{"compound": "Ag3Au2In", "space_group": "C2/c", "method": "r2SCAN", "density of electronic states at εF [per eV per atom]": 0.30}
{"compound": "TiHfSbAs", "space_group": "P-6m2", "method": "r2SCAN", "density of electronic states at εF [per eV per atom]": 0.34}
{"compound": "Ba5Zn4Ga", "space_group": "P4/mmm", "method": "r2SCAN", "density of electronic states at εF [per eV per atom]": 0.67}
{"compound": "Sn4Pd3IrSr2", "space_group": "P-4m2", "method": "r2SCAN", "density of electronic states at εF [per eV per atom]": 0.51}
{"compound": "Hf2CuSb3", "space_group": "P-4m2", "method": "r2SCAN", "density of electronic states at εF [per eV per atom]": 0.49}
{"compound": "TiHfAs2", "space_group": "R3m", "method": "r2SCAN", "density of electronic states at εF [per eV per atom]": 0.21}
{"compound": "Zn9Pt4Ti11", "space_group": "Cmmm", "method": "r2SCAN", "density of electronic states at εF [per eV per atom]": 0.45}
{"compound": "La6As5Se", "space_group": "C2/m", "method": "r²SCAN+rVV10", "density of electronic states at εF [per eV per atom]": 0.21}
{"compound": "Sn3InZn4Ba2", "space_group": "P-4m2", "method": "r2SCAN", "density of electronic states at εF [per eV per atom]": 0.27}
{"compound": "InAgLa", "space_group": "Imm2", "method": "r2SCAN", "density of electronic states at εF [per eV per atom]": 0.48}
{"compound": "PtRuMg4La2", "space_group": "Amm2", "method": "r2SCAN", "density of electronic states at εF [per eV per atom]": 0.64}
{"compound": "Au2AgSr4", "space_group": "Cm", "method": "r2SCAN", "density of electronic states at εF [per eV per atom]": 0.65}
{"compound": "Ru3Sc2Si5", "space_group": "Ibam", "method": "r2SCAN", "density of electronic states at εF [per eV per atom]": 0.14}
{"compound": "MgY2Ge2", "space_group": "P4/mbm", "method": "r2SCAN", "density of electronic states at εF [per eV per atom]": 0.25}
{"compound": "AlCuMn2", "space_group": "P4mm", "method": "r2SCAN", "density of electronic states at εF [per eV per atom]": 0.41}
{"compound": "FeTiAs", "space_group": "P-62m", "method": "r2SCAN", "density of electronic states at εF [per eV per atom]": 0.48}